Computed values

When the transition state in the aqueous oxidation of the Ge-H bond of Ge(GeH3)(SiH3)2-H (a cluster model of SiGe) by peracetic acid (3 further explicit waters, etchant at 1 mol/L, one-step oxidation; at this point: Ge-O forms, H-O forms, Ge-H breaks and O-O breaks) is calculated with ωB97M-V/SMD//B3LYP-D4 (remark: probably too high, as this functional overestimates saddles with a long O-O bond), the Wiberg bond index of the Ge–H bond to the leaving group is 0.68, the IAO partial charge of the central Ge is -0.04 e, the q_IAO(leaving H) is 0.03 e and the WBI(Ge–O, forming) is 0.11.
When the first transition state in the aqueous cleavage of the Ge-H bond of Ge(SiH3)3-H (a cluster model of SiGe) by NH2O⁻ (3 further explicit waters, etchant at 1 mol/L, associative path; at this point: Ge-O forms) is calculated with ωB97M-V/SMD//B3LYP-D4, the Wiberg bond index of the Ge–H bond to the leaving group is 0.94, the IAO partial charge of the central Ge is 0.01 e, the q_IAO(leaving H) is -0.07 e and the WBI(Ge–O, forming) is 0.11.